{"compound": "MoSrO4", "space_group": "P2_1/c", "method": "r2SCAN+rVV10", "calculated bandgap energy [eV]": 4.63}
{"compound": "wurtzite-derived MgGeN2", "system": "Si_N (site 2 of 2), on 1 of 16 sublattice sites", "method": "MACE-MPA-0 (machine-learned potential)", "ΔE_sub [eV]": 3.93}
{"compound": "Al4Mo", "space_group": "Cm", "system": "Ni_Al (site 2 of 7), on 1 of 24 sublattice sites", "method": "PBEsol", "ΔE_sub [eV]": 1.36}
{"compound": "YRu2GeSi", "space_group": "I4mm", "system": "(100) surface, 8.3 Å film", "method": "r2SCAN", "E_surf [J/m^2]": 2.25}
{"compound": "Sn2S3Te", "space_group": "P1", "system": "neutral Te vacancy (site 2 of 2), 24-atom cell", "method": "vdW-DF2", "N(E) within ~0.4 eV of EF [states/eV per atom]": 0.176}
{"compound": "MnK6Te4", "space_group": "P6_3mc", "system": "v_Te^0 (8-fold site), 44-atom supercell", "method": "r2SCAN", "net magnetic moment of the simulation cell (spin only) [Bohr magnetons]": 20, "maximum atom-resolved spin moment [Bohr magnetons]": 4.521}
{"compound": "AgAlSe2", "space_group": "P3m1", "system": "(11-20) surface, 5.6 Å film", "method": "optB88-vdW", "ionization potential [eV]": 5.77}
{"compound": "Ir5Ti(010) surface", "space_group": "Cmmm", "system": "11.6 Å slab", "method": "PET-OMAD-S (machine-learned potential)", "E_surf [J/m^2]": 2.71}
{"compound": "CaSr2(110) surface", "space_group": "I4/mmm", "system": "14.5 Å slab", "method": "PBEsol", "N(E) within ~0.2 eV of EF [states/eV per atom]": 1.299}
{"compound": "Mg2BaSi2(100) surface", "space_group": "I4/mmm", "system": "13.8 Å slab", "method": "PBEsol", "work function Φ [eV]": 3.22}
{"compound": "Ag5ZnSb", "space_group": "P4/mmm", "system": "Li substituting for Zn, 1 in 4", "method": "r2SCAN+rVV10", "N(E) within ~0.4 eV of EF [states/eV per atom]": 0.339}
{"compound": "In2Pd5Sc", "space_group": "I4/mmm", "system": "In_Sc^0, 32-site supercell, all Δμ = 0 relative to the elemental phases", "method": "HSE06", "remark": "doubtful: it includes the strain energy of another functional's geometry", "formation energy [eV]": 1.50}
{"compound": "Ba2RuIrGa6", "space_group": "Fm-3m", "method": "MS-B86bl", "N(E) within ~0.4 eV of EF [states/eV per atom]": 0.376}
{"compound": "InTeS2(10-10) surface", "space_group": "R-3m", "system": "10.9 Å slab", "method": "BLYP", "remark": "doubtful: it includes the strain energy of another functional's geometry", "E_surf [J/m^2]": 0.15}
{"compound": "MnGdGe2O7", "space_group": "Cmme", "system": "Ar_i^0, 44-atom supercell", "method": "EV93", "net magnetic moment of the simulation cell (spin only) [Bohr magnetons]": 44, "maximum atom-resolved spin moment [Bohr magnetons]": 6.762}
{"compound": "Al3IrRu2Sc3", "space_group": "P-62m", "system": "v_Ru^0, 27-site supercell, all Δμ = 0 relative to the elemental phases", "method": "LDA", "remark": "doubtful: it includes the strain energy of another functional's geometry", "formation energy [eV]": 1.13}